Ca₂Ge₃O₈ (C2/m, no. 12) (temperature: 300) was studied in hybrid DFT (HSE06), where its phonon thermal conductivity in the direction of highest conductivity at 300 K from HSE06 Boltzmann transport calculations equals 9.84 W/(m·K), its average isotopically pure lattice thermal conductivity at 300 K (BTE, HSE06) equals 7.60 W/(m·K), its relative contribution of four-phonon processes to the scattering of heat-carrying modes at 300 K, from the Boltzmann transport equation with HSE06 equals 6.0 %, its cutoff MFP giving half of the total lattice thermal conductivity at 300 K by the BTE with the HSE06 hybrid functional equals 42.3 nm, its a-axis lattice thermal conductivity at 300 K (BTE, HSE06) equals 7.27 W/(m·K) and its κ_lat along the b axis at 300 K from the phonon Boltzmann equation in HSE06 equals 6.19 W/(m·K).
Within hybrid DFT (HSE06), Y2CSe (R-3m) is found to have a phonon thermal conductivity in the direction of highest conductivity at 300 K from HSE06 Boltzmann transport calculations of 9.15 W/(m·K).